We ran WC on a neutral Al-site vacancy (V_{Al}) in Zr3Rh2AuAl3 in P-62m (27-atom cell, from the pure elements) (remark: doubtful: it includes the strain energy of another functional's geometry) and found that its E_f is 2.46 eV.

When a neutral Zr-site vacancy (V_{Zr}) in SnZr2MoS8 in C2/m (24-atom cell, from the pure elements) is calculated with GGA-PBEsol, the E_f is 7.16 eV.

When a neutral As-site vacancy (V_{As}) (site 2 of 2) in In5N2As2Sb in Cm (30-atom cell, from the pure elements) is calculated with LDA (remark: doubtful: it includes the strain energy of another functional's geometry), the E_f is 1.04 eV.

We ran r²SCAN+rVV10 on a neutral native Se interstitial (Se_{i}) in TiMo3Se5Te3 in P1 (24-atom cell, from the pure elements) and found that its E_f is 1.71 eV.

When a neutral Mg-site vacancy (V_{Mg}) in MgY2HfO6 in P2_1/c (40-atom cell, from the pure elements) is calculated with r²SCAN, the E_f is 9.96 eV.

We ran r²SCAN on a neutral Zr-site vacancy (V_{Zr}) (next to 3 Se and 3 Te) in HfZr2Se3Te3 in P3m1 (36-atom cell, from the pure elements) (remark: doubtful: it includes the strain energy of another functional's geometry) and found that its E_f is 5.23 eV.

When a neutral Fe-site vacancy (V_{Fe}) (next to 3 Fe and 9 Pt) in Fe3Pt13 in Amm2 (32-atom cell, Fe-rich) is calculated with r²SCAN (remark: doubtful: it includes the strain energy of another functional's geometry), the E_f is 1.57 eV.

When a neutral Al-on-Cu antisite (next to 4 Al, 1 Cu and 3 Ni) in Ni3Cu3Al2 in R3m (32-atom cell, from the pure elements) is calculated with SevenNet-l3i5 (machine-learned potential), the E_f is -0.42 eV.